| compound | case | functional | remark | shortest bond from adsorbate Ge to surface Cu [Å] | shortest bond from adsorbate H to surface Cu [Å] | largest change in Ge-H bond length on adsorption [Å] |
|---|---|---|---|---|---|---|
| Cu(111) with adsorbed GeH2 and no other surface species or termination layer | coverage 1.14 per nm², intact | r2SCAN+rVV10 | at best metastable, as a reacted form is lower in r2SCAN+rVV10 | 2.41 | 1.66 | 0.144 |